Formula  Symmetry  Method  Result
Ca₃IrGa₂ intermetallic  Pnma  r2SCAN  average volume per atom 26 Å3/atom
Ag5TeO4  C2/m  r2SCAN  bare Drude plasma energy 3.78 eV; smallest eigenvalue of the unscreened plasma frequency tensor 1.61 eV; energy of the lowest plasmon mode 2.23 eV; threshold photon energy ħω_ib for interband absorption 1.80 eV; width Δ(ħω) of the transparency band above the plasmon 0.00 eV; solar absorptance of an opaque sample 57 %
SrAt₂ (strontium astatide)  P3̄m1  r²SCAN+rVV10 shifted to the HSE06 gap  long-wavelength refractive index 2.02; high-frequency relative permittivity 4.08; refractive index at a wavelength of 589 nm 2.10; static electronic birefringence 0.005; refractive-index anisotropy at 589 nm 0.005; Abbe number 18
barium iron ruthenium oxide BaFeRuO₆  P312  r²SCAN+U  K/μ 2.96; longitudinal speed of sound 4.82 km/s; transverse speed of sound 2.33 km/s; average acoustic velocity 2.61 km/s; θ_Debye 318 K; κ_min 0.88 W/mK